Calculated properties

crystal & symmetry & method & net magnetic moment [μB per atom] \\
\hline
UPa$_{2}$ & P6$_{3}$mc, #186 & r²SCAN & 0.00 \\
SnRh$_{2}$Np & Fm$\bar{3}$m, #225 & r²SCAN & 0.00 \\
Ti$_{7}$Hf$_{2}$C$_{6}$ & R$\bar{3}$, #148 & r²SCAN & 0.00 \\
AuTe2I & Pmma & r2SCAN+D3 & 0.00 \\
RbGeCl$_{3}$ & R3c, #161 & rev-vdW-DF2 & 0.00 \\
InLa$_{2}$Ge$_{2}$ & P4/mbm, #127 & PBEsol & 0.00 \\
WTa$_{2}$Zr$_{2}$C$_{5}$ & P6$_{3}$/mmc, #194 & r²SCAN & 0.00 \\
CrCsCl$_{3}$ & C2/c, #15 & r2SCAN+U+rVV10 & 0.00 \\